First-principles data

- CoAuSn4, (10-10) film, about 8 Å thick ({211} on the underlying cubic axes), with In for the outermost Sn: GGA-PBEsol nearest-neighbor distance averaged over all atoms 2.607 Å, thickness between the outermost atoms 6.854 Å, distance from a substituent to the closest unsubstituted atom of the slab 2.662 Å
- molybdenum ditelluride (MoTe2) (space group P-6m2), nanosheet, 2 layers: r2SCAN+rVV10 nearest-neighbor distance averaged over all atoms 2.720 Å, thickness between the outermost atoms 10.86 Å, average spacing between adjacent layers 7.271 Å
- SrInAlGe2 (space group P3m1), (11-20) surface, 4.4 Å film: r²SCAN nearest-neighbor distance averaged over all atoms 2.686 Å, slab thickness d between the centres of the outermost atoms 2.741 Å, shortest nearest-neighbor distance 2.536 Å
- GaTeSiAs (space group P3m1), sheet, 3 layers: HSE06+D3 nearest-neighbor distance averaged over all atoms 2.453 Å, thickness between the outermost atoms 21.47 Å, average spacing between adjacent layers 8.355 Å
- NiB (space group Cmcm), (001) surface, 8.9 Å film: r²SCAN nearest-neighbor distance averaged over all atoms 1.925 Å, slab thickness d between the centres of the outermost atoms 7.297 Å, shortest nearest-neighbor distance 1.781 Å
- MgCo4Ge6 (space group I-42m), (100)-oriented surface, 9.1 Å film: r²SCAN nearest-neighbor distance averaged over all atoms 2.353 Å, slab thickness d between the centres of the outermost atoms 8.156 Å, shortest nearest-neighbor distance 2.268 Å
- KCNSe (space group Pbcm), (010) surface, 10.0 Å film: r²SCAN nearest-neighbor distance averaged over all atoms 1.752 Å, slab thickness d between the centres of the outermost atoms 9.166 Å, shortest nearest-neighbor distance 1.177 Å
- clinopyroxene NaScGe2O6, (001)-oriented surface, 5.3 Å film: HSE06 nearest-neighbor distance averaged over all atoms 1.794 Å, slab thickness d between the centres of the outermost atoms 5.196 Å, shortest nearest-neighbor distance 1.669 Å
- MgScZrIr (space group F-43m), (110) surface, 4.7 Å film: r²SCAN nearest-neighbor distance averaged over all atoms 2.684 Å, slab thickness d between the centres of the outermost atoms 2.972 Å, shortest nearest-neighbor distance 2.565 Å
- FeCo3Ni2 (space group C2/m), (100) surface, 10.4 Å film: GGA-PBEsol nearest-neighbor distance averaged over all atoms 2.416 Å, slab thickness d between the centres of the outermost atoms 8.617 Å, shortest nearest-neighbor distance 2.400 Å
- Sr3Al2Ge2, (010) film, about 7 Å thick, with Sn for the outermost Al: GGA-PBEsol nearest-neighbor distance averaged over all atoms 2.874 Å, thickness between the outermost atoms 6.232 Å, distance from a substituent to the closest unsubstituted atom of the slab 2.651 Å
- Ca2Ni3CuSi2 (space group P3m1), (11-20)-oriented surface, 6.0 Å film: r²SCAN nearest-neighbor distance averaged over all atoms 2.414 Å, slab thickness d between the centres of the outermost atoms 4.418 Å, shortest nearest-neighbor distance 2.232 Å
- W2S3Te (space group Cm), nanosheet, 3 layers: r2SCAN+D3(BJ) nearest-neighbor distance averaged over all atoms 2.453 Å, thickness between the outermost atoms 16.72 Å, average spacing between adjacent layers 6.613 Å
- Pb4S2SeTe (space group C2/m), (100)-oriented surface, 14.0 Å film: r²SCAN nearest-neighbor distance averaged over all atoms 2.823 Å, slab thickness d between the centres of the outermost atoms 14.03 Å, shortest nearest-neighbor distance 2.624 Å
- hcp calcium, (0001)-oriented surface, 16.0 Å film: r²SCAN nearest-neighbor distance averaged over all atoms 3.914 Å, slab thickness d between the centres of the outermost atoms 12.89 Å, shortest nearest-neighbor distance 3.909 Å
- Hf3RhCu2 (space group P4/mmm), (101)-oriented surface, 9.2 Å film: r²SCAN nearest-neighbor distance averaged over all atoms 2.674 Å, slab thickness d between the centres of the outermost atoms 8.075 Å, shortest nearest-neighbor distance 2.568 Å